Simulation summary

formula; space group; method; threshold energy for direct absorption of 1 per micrometer [eV]; calculated absorption onset relative to the band gap [eV]; threshold energy for direct absorption of 10 per micrometer [eV]; optical absorption coefficient for vertical transitions at a wavelength of 589 nm [per μm]; η_max of an ideal 0.5 μm thick solar cell (direct transitions only) [%]
barium gadolinium scandium sulfide (Ba₃GdScS₆); R3̄c, no. 167; r2SCAN+rVV10 shifted to the HSE06 gap; 2.94; 0.08; 3.24; 0.00; 5.1
Rb₂Zn(H₂P₂O₇)₂·2H₂O; P1̄, no. 2; r2SCAN shifted to the HSE06 gap; 7.87; 0.78; 8.99; 0.00; 0.0
sodium magnesium aluminum fluoride (NaMg₂AlF₈); Cmmm, no. 65; r2SCAN shifted to the HSE06 gap; 9.40; 0.12; 10.34; 0.00; 0.0
strontium indium rhodium oxide (Sr₂InRhO₅); Cmc2₁, no. 36; r2SCAN shifted to the HSE06 gap; 2.97; 0.22; 3.47; 0.00; 4.7